Computed values

According to r2SCAN meta-GGA, NaMnAlO4 [Pmmn] has an E_form of -2.52 eV atom⁻¹. At the r2SCAN+rVV10 level, Rh2CuTe [Fm-3m] shows an average volume per atom of 14.9 Å³/atom. According to r2SCAN meta-GGA, the (101) surface of Zn2AuAlTe4 [I-42m] has a γ_surf of 0.30 J/m2. At the r2SCAN meta-GGA level, the (111) surface of Ni2GaSi3 [C2221] (no spin) shows a γ_surf of 1.43 J/m2. At the r2SCAN meta-GGA level, NbCu3Po4 [P-43m] shows a G of 20 GPa and a Young's modulus of elasticity of 49 GPa. According to r2SCANh, Ca7Ta16PoO48 [Pm] has an E_form of -3.19 eV atom⁻¹. At the the study of adsorption in the RPA (on RPBE's orbitals and structures) level, the (112) surface of CaPd2Si2 [I4/mmm] (sites: 2) shows a RPA energy of H at the top site relative to its most stable non-top site of -0.41 eV and a ΔE_RPA(top − best non-top site) for CO of -0.05 eV. According to r2SCAN meta-GGA, Nd2Ge3O9 [P-1] has a G of 70 GPa and a Young's modulus of elasticity of 183 GPa.